First-principles data

We ran r²SCAN on HSE06 geometries on interstitial B in diamond cubic Si in Fd-3m (charge 0, spin 1/2, about Cs symmetry, nucleus: Si with 4 Si at 2.34 to 2.35 Å, 3.48 Å from the atom with the most spin, mean of 2 alike) (remark: this charge is never the stable one; the isotropic part lacks core polarization) and found that its isotropic ²⁹Si hyperfine coupling a is -26.7 MHz and its axial ²⁹Si hyperfine coupling b (A∥ = a + 2b) is -3.11 MHz.